Crystal  Space group  Case  Method  Theoretical bandgap [eV]  experiment
monoclinic Al8Cd2PtNi  P2/m  +1.5% biaxial strain in the (001) plane  LDA  0.00  -
monoclinic BiSbSe2I2  P21/m  -  GLLB-SC  2.31  -
tetragonal W2TaNb  P4/mmm  -  PBE  0.00  -
orthorhombic Ta2O5  Cmmm  +1% biaxial strain in the (100) plane, other dimensions held  r2SCAN  2.60  Ta2O5 (phase not stated): band gap 4.0 eV (n-type)
rhombohedral GaBPSb  R3m  -  r2SCAN+rVV10  0.00  -
phenacite-type Ge3N4  -  -1.5% biaxial strain in the (0001) plane  HSE06@PBE  3.87  -
Al4Ga3As7  R3m  +1.5% shear strain between [1-100] and [0001]  r2SCAN  1.20  -
tetragonal Al2Ni  I4/mmm  -  RPBE  0.00  -